Calculated properties

GGA-PBEsol predicts that SnGe [P63mc] has a ΔE relative to I$\bar{4}$m2 of -55.71 meV atom⁻¹.
DFT-LDA gives SiGe [P63/mmc] (remark: doubtful: it includes the strain energy of another functional's geometry) a ΔE relative to I$\bar{4}$m2 of 270.7 meV atom⁻¹.
r²SCAN predicts that monoclinic ordered Hf$_{0.5}$Zr$_{0.5}$O$_{2}$ [P2$_{1}$/c] has a ΔE relative to I$\bar{4}$m2 of 10.70 meV atom⁻¹.
GGA-PBEsol predicts that rutile-type silicon(IV) oxide (remark: doubtful) has a ΔE relative to I$\bar{4}$m2 of 35.40 meV atom⁻¹.
PET-MAD-S 1.6 (machine-learned potential) predicts that cubic SiIn [F$\bar{4}$3m] has a ΔE relative to I$\bar{4}$m2 of 41.70 meV atom⁻¹.
r²SCAN gives hexagonal SiPb [P6$_{3}$/mmc] (remark: doubtful: it includes the strain energy of another functional's geometry) a ΔE relative to I$\bar{4}$m2 of 15.55 meV atom⁻¹.
r2SCAN+D3(BJ) predicts that rock-salt aluminium antimonide [Fm$\bar{3}$m] (remark: doubtful) has a ΔE relative to I$\bar{4}$m2 of -69.94 meV atom⁻¹.
rev-vdW-DF2 predicts that SnSi2 [I4/mmm] (remark: doubtful: it includes the strain energy of another functional's geometry) has a ΔE relative to I$\bar{4}$m2 of 224.3 meV atom⁻¹.
r²SCAN gives cubic SiGa [Pm$\bar{3}$m] (remark: doubtful: it includes the strain energy of another functional's geometry) a ΔE relative to I$\bar{4}$m2 of 170.4 meV atom⁻¹.
r²SCAN gives GeSb2Se4 [R3m] (remark: doubtful: it includes the strain energy of another functional's geometry) a ΔE relative to I$\bar{4}$m2 of -74.69 meV atom⁻¹.
LAK gives zinc-blende Si$_{0.5}$Sn$_{0.5}$ a ΔE relative to I$\bar{4}$m2 of -510.9 meV atom⁻¹.
GGA-PBE gives orthorhombic caesium aluminium hydride [Cmc2$_{1}$] a ΔE relative to I$\bar{4}$m2 of 26.74 meV atom⁻¹.